the (100) tetragonal ordered Ta0.2Nb0.8Mo surface [P4/mmm] (terminated by 5 Mo over TaNb4) was studied in r²SCAN, where its work function equals 3.79 eV.

the (10-11) D024 Pd3Ti surface (terminated by TiPd over Pd3Ti) was studied in r²SCAN, where its work function equals 4.62 eV.

the (101) tetragonal MnRh2Sb surface (terminated by Mn over Rh) was studied in r²SCAN, where its work function equals 3.79 eV.

Within r²SCAN, the (100) surface of Fe2CrSi [Fm-3m] (ending in CrSi over 2 Fe) is found to have a work function of 3.73 eV.

The (001) surface of Ca2Sb [I4/mmm] (ending in Ca over Sb) was studied in r2SCAN+rVV10, where its work function equals 2.57 eV.

The (001) surface of RuIn3 [P42/mnm] (ending in half a plane of In over RuIn) was studied in r²SCAN, where its work function equals 4.38 eV.

As measured, EuS (cubic, Fm-3m) has a work function of 3.3 eV. Within r2SCAN+rVV10, the (110) rock-salt EuS surface (terminated by EuS over EuS) is found to have a work function of 2.42 eV.

Within r²SCAN, the (001) tetragonal Cr2DySi2 surface [I4/mmm] (terminated by a half layer of Dy over Si) is found to have a work function of 3.05 eV.

The (011) surface of CuSnSbS4 [Imma] (ending in Cu over 4 S) was studied in r²SCAN, where its work function equals 5.72 eV.

the (110) tetragonal AlSc2Si2 surface [P4/mbm] (terminated by Si over Sc2Si2) was studied in r²SCAN, where its work function equals 4.53 eV.

the (20-1) monoclinic Sn2AuLa2 surface [C2/m] (terminated by La over LaSn) was studied in r²SCAN, where its work function equals 2.82 eV.

Within r²SCAN, the (111) surface of NiB [Cmcm] (ending in B over Ni) is found to have a work function of 5.28 eV.

Within r²SCAN, the (001) monoclinic AuPdF4 surface [C2/c] (terminated by F over PdF2) is found to have a work function of 7.23 eV.

the (001) monoclinic Mo2Ce2C3 surface [C2/m] (terminated by Ce over C) was studied in r²SCAN, where its work function equals 2.85 eV.

Within r²SCAN, the (10-10) trigonal PtBiTeO6 surface [P-31c] (terminated by Te (out of PtTe) over a half layer of O, a half layer of O, Pt (out of PtTe) and Bi2O4) is found to have a work function of 5.04 eV.

Within r²SCAN, the (211) filled skutterudite Ru4BaSb12 surface (terminated by Sb over Sb and BaRu2) is found to have a work function of 4.01 eV.

the (001) monoclinic CoMn3B4 surface [Pm] (terminated by Mn over B) was studied in r²SCAN, where its work function equals 3.39 eV.

Within r²SCAN, the (11-20) hexagonal SnRhLa surface [P-62m] (terminated by 2 La over Sn) is found to have a work function of 2.82 eV.

the (10-110) rhombohedral HgSbAs surface [R3m] (terminated by Hg over As) was studied in r2SCAN+rVV10, where its work function equals 4.71 eV.

the (001) tetragonal AuCuCaSi2 surface [I-4m2] (terminated by Ca over Si) was studied in r²SCAN, where its work function equals 2.62 eV.

The (011) surface of Y3C [Immm] (ending in half a plane of Y over Y and C) was studied in r2SCAN+rVV10, where its work function equals 3.02 eV.

The (010) surface of Sr3Zn2In4 [C2/m] (ending in Sr3Zn2In4 over Sr3Zn2In4) was studied in r²SCAN, where its work function equals 3.57 eV.

the (011) triclinic Cu5Ba10O17 surface [P-1] (terminated by Ba5O5 over Cu5O7) was studied in r²SCAN, where its work function equals 2.33 eV.

Within r²SCAN, the (0001) surface of Y3NiPt2Zn3 [P-62m] (ending in Pt2Zn3 over Y3Ni) is found to have a work function of 4.14 eV.

The (001) surface of RbHg2 [Imma] (ending in Rb over 2 Hg) was studied in r²SCAN, where its work function equals 2.09 eV.

The (100) surface of Nb2Si [Pnma] (ending in half a plane of Si over Nb) was studied in r²SCAN, where its work function equals 4.56 eV.

the (001) orthorhombic Sn5Ba3 surface [Cmcm] (terminated by a half layer of Sn over BaSn3) was studied in r²SCAN, where its work function equals 3.66 eV.

the (100) tetragonal Au2RhSc surface [P4/mmm] (terminated by ScAu over RhAu) was studied in r²SCAN, where its work function equals 4.38 eV.

the (010) monoclinic Au2PdNiBa8 surface [P2/m] (terminated by Ba2Au over Ba2Ni) was studied in r²SCAN, where its work function equals 2.45 eV.

the (110) cubic Ir4Ca3Ge4 surface [I-43m] (terminated by CaIr2Ge2 over Ir) was studied in r²SCAN, where its work function equals 3.89 eV.

The (11-21) surface of Sc3AgAl3Si2 [P-62m] (ending in 2 Si over 2 Sc) was studied in r²SCAN, where its work function equals 4.14 eV.

the (11-1) monoclinic Cr4La3SrO12 surface [Cm] (terminated by 2 O over 2 Cr, 2 O and SrLa) was studied in r²SCAN, where its work function equals 5.69 eV.